Computed values

GGA-PBE predicts that the CsRbPtCl₆(110) surface (space group F-43m) (14.7-Å-thick slab) has a surface energy of 0.09 J m⁻².
HSE06@PBE gives the ordered In₀.₅Al₀.₅Sb(11-20) surface (space group R3m) (4.5-Å-thick slab) a conduction band minimum below the vacuum level of 3.45 eV.
GGA-PBE predicts that the (001) surface of HfPdSi (space group Pnma) (11.4 Å film) has a mean distance to the closest neighbouring atom of 2.582 angstrom, a vertical distance between the film's topmost and bottommost nuclei of 10.01 angstrom and a shortest interatomic distance d_min of 2.470 angstrom.
GGA-PBEsol gives a freestanding sheet of InGa₅S₆ (remark: doubtful: the cell and its end members may not have kept one structure) an alloy formation energy referenced to the corresponding InS and GaS sheets of 9.110 meV atom⁻¹.
AM05 gives the Cr₂TiS₄(001) surface (space group C2/m) (15.8-Å-thick slab) (remark: doubtful: it includes the strain energy of another functional's geometry) a surface energy of 0.37 J m⁻².
GGA-PBEsol predicts that the (001) surface of NbGe2 (space group I4/mmm) (8.5 Å film) has a surface energy of 1.42 J m⁻².
r2SCAN+D3(BJ) predicts that a Pb_{Al} center in ordered In₀.₅Al₀.₅N (space group R3m) (1 out of 7) (remark: doubtful: it includes the strain energy of another functional's geometry) has a substitutional energy of 4.53 eV.
RPBE gives MgFe₂SnO₆ (space group R3) a maximum local spin moment of 3.734 μB.